First-principles data

Within transition-state theory on r2SCAN+rVV10, the reaction O-H* + RuO4 → O-RuO3(OH)* at a full inhibitor layer of 1,3-dimethylimidazol-2-ylidene (bound by IMe + H* → C5H9N2*; 0.7 per nm²) on amorphous SiO2 with 4.1 OH per nm² (1.45 nm² cell, gas at 10 Pa) (remark: not checked against measurements; one patch of a glass that a learned potential made; the product can fall back, so it assumes a further step that takes 1 s; the slab has a lower form; with estimated vibrations) is found to have a log10 of the net rate per site in s⁻¹ at 150 °C, for this reaction in the absence of competing ones of -18.2, a log10 of the net rate per site in s⁻¹ at 250 °C, for this reaction in the absence of competing ones of -17.0 and a log10 of the net rate per site in s⁻¹ at 350 °C, for this reaction in the absence of competing ones of -16.2.

Within transition-state theory on r2SCAN+rVV10, the reaction O-H* + Ta(NMe2)5 → O-Ta(NMe2)4* + HNMe2 (Ta(NMe2)5 = pentakis(dimethylamido)tantalum) on amorphous HfO2 with 6.7 OH per nm² (1.19 nm² cell, gas at 10 Pa) (remark: this method missed its lab check on sticking probabilities; a lower, reacted state exists; an upper limit; no saddle was found; one patch of a glass that a learned potential made) is found to have a log10 of the reaction probability per surface collision at 250 °C of 0.0.

the gas-phase dissociative electron attachment e⁻ + MoCp(CO)3 → Mo(CO)3⁻ + Cp was studied in PBE0-D3(BJ)//ωB97X-D3(BJ) (remark: not checked against measurements), where its thermodynamic threshold energy at 0 K equals 2.54 eV.

Within PBEsol ΔSCF on r2SCAN+rVV10 geometries, a surface Si atom (bonded to 3 Co and Si, and to N of the adsorbate; 0.1 Å above the adsorbate-free surface's top heavy atom; one of 2 alike) beside intact adsorbed ZrCp(NMe2)3 on CoSi$_{2}$(111) without adsorbates, its outer trilayer consisting of one Co plane between two Si planes (at a coverage of 0.91/nm²) (remark: its lab check passed, but had no case like this) is found to have a Si 2p3/2 core-level binding energy relative to E$_{F}$ (calibrated against one experimental peak) of 99.55 eV and a Si 2p3/2 core-level shift with respect to the substrate line of -0.03 eV.

Within transition-state theory on rev-vdW-DF2//r2SCAN+rVV10, H2 adsorbed on amorphous Si3N4 with 4.3 NH2 and 4.3 NH per nm², carrying the product of RuO4 → RuO4* (with new covalent bonds) (1.16 nm² surface unit cell, gas-phase pressure of 10 Pa) (remark: not checked against measurements; one patch of a glass that a learned potential made; the precursor's own reaction is doubtful; the slab has a lower form) is found to have a log10 θ$_{eq}$ of the intact molecule at 250 °C, neglecting reactions of -7.8.

the hafnium rhodium germanide HfRhGe (Pnma) (crystal structure from r2SCAN, cell edges b, a, c in order of increasing length) was studied in DFT (PBEsol), where its ρ₀λ product along a (constant mean free path approximation) equals 22.2 ×10⁻¹⁶ Ω m², its (ρ₀λ)_b, constant mean free path equals 15.6 ×10⁻¹⁶ Ω m², its resistivity–mean free path product for transport along c, constant-λ approximation equals 13.7 ×10⁻¹⁶ Ω m² and its ρ$_{0λ}$ from the directionally averaged conductivity in the constant-mean-free-path approximation equals 16.5 ×10⁻¹⁶ Ω m².

The reaction Si-F + HCl → Si-Cl + HF of one molecule with one Si-F bond in fluorinated silica glass (SiOF) at 7 at.% F (simulated as Si$_{36}$F$_{8}$O$_{68}$) (at one typical bond of length 1.58 Å, where the Si under attack is bound to F at 1.58 Å and three O at 1.60, 1.60 and 1.63 Å, and the departing F to 1 Si) was studied in rev-vdW-DF2 on r2SCAN+rVV10 geometries (remark: barely checked against measurements; the glass is a bond-switching model; probably about 0.2 eV too low, to judge by coupled cluster on molecules), where its ΔE‡ (relative to the separated gas molecule and glass) equals 1.50 eV and its reaction barrier measured from the molecule's most stable state beside the bond equals 1.69 eV.

Within ωB97M-V with measured sublimation enthalpies and rev-vdW-DF2's formation energy of the solid, the reaction RuCp2(g) + SiCl4(g) + 7 H2(g) → RuSi(s) + 5 C2H4(g) + 4 HCl(g) (remark: this method missed its lab check) is found to have a heat of reaction at 298 K (ΔH) of 1.85 eV.

Within DFT (r2SCAN), S substituting for Co at the coincidence interface of Si-terminated CoSi2(111) with Ru(0001) (occupying the Co lattice site 1.4 Å from the boundary plane, 0.86 nm² of interface per impurity atom, 7:13 surface cell coincidence, in-plane misorientation 5.2°, Ru slab strained by 2% and 2%) (remark: not checked against measurements; an idealized interface, with no sites tried inside the Ru) is found to have an E$_{seg}$ relative to a substitutional site in bulk CoSi$_{2}$ (negative if bound) of 0.47 eV.

Within RPBE//rev-vdW-DF2, the elementary step CHCCHCHCCH* + * → CHCCHCHCC* + H* on Ru(10$\bar{1}$1) is found to have a forward activation barrier from the adsorbed reactant of 0.65 eV and a transition-state energy referenced to the vapor-phase reactant of -4.25 eV.

Within rev-vdW-DF2, an ordered monolayer of the thiol C8H18S (R-SH → RS* + H*, R = octyl, H* on a surface anion) on bare rutile SnO2(110) (3.11 molecules per nm², 2 per cell) (remark: not checked against measurements; sensitive to the slab's thickness) is found to have a reaction energy per molecule relative to the uncoated surface and gas-phase molecules (negative = favorable) of -2.40 eV and a ΔE$_{rxn}$ per unit area (vs uncoated surface + gas, negative if exothermic) of -7.5 eV/nm².

antipolar orthorhombic Pbca ZrO$_{2}$ with a cobalt cation fraction of 6.25% and a compensating oxygen-vacancy concentration of 3.12% of O sites (cell and ions relaxed to zero stress, single Zr$_{30}$Co$_{2}$O$_{62}$ SQS cell) was studied in r2SCAN+rVV10 (remark: not checked against measurements), where its smallest pseudocubic lattice constant equals 5.022 Å, its pseudocubic lattice parameter b$_{pc}$, with a$_{pc}$ ≤ b$_{pc}$ ≤ c$_{pc}$ equals 5.101 Å and its longest cell edge in the pseudocubic setting equals 5.246 Å.